{"compound": "AgMo3", "space_group": "Pm-3n, No. 223", "system": "same cell size and shape as Mo3Ir", "method": "hybrid DFT (HSE06)", "electronic density of states near the Fermi level (within about 0.2 eV) [states/eV per atom]": 0.560}
{"compound": "AlN5Zr4", "space_group": "R-3m, No. 166", "system": "same cell size and shape as Zr4CrN5", "method": "hybrid DFT (HSE06)", "calculated E_g [eV]": 0.00}
{"compound": "FeLaSi", "space_group": "P4/nmm, No. 129", "system": "(100) in-plane biaxial strain of -1.5%", "method": "DFT (PBEsol)", "electronic density of states near the Fermi level (within about 0.2 eV) [states/eV per atom]": 0.894, "E_strained − E_unstrained [meV atom⁻¹]": 3.663, "mean in-plane normal stress in the tension-positive convention [GPa]": -2.105}
{"compound": "MoO6Y3", "space_group": "R-3, No. 148", "method": "SOGGA", "remark": "doubtful: the cells may be in different spin or electronic states, so their differences needn't come from the stated change", "electronic density of states near the Fermi level (within about 0.4 eV) [states/eV per atom]": 0.595}